Simulation summary

We ran B3LYP-D4/C-PCM with 12 explicit outer waters on aqueous [Sr(C2H3O2)(H2O)8]⁺ (capped square antiprismatic, singlet, ligand bound by 1 carboxyl O; ligand, in any protonation state: acetate) and found that its ⟨r(Sr–O_carboxyl)⟩ is 2.707 Å, its average Sr–OH₂ bond length is 2.710 Å, its count of donated hydrogen bonds to outer-sphere water is 13 and its hydrogen-bond number NHB (donor: outer waters, acceptor: solute) is 5.